Computed values

According to DFT-HSE06, PtRh2 (I4/mmm) has an average DOS within approximately ±0.4 eV of the Fermi level of 1.041 states/eV per atom.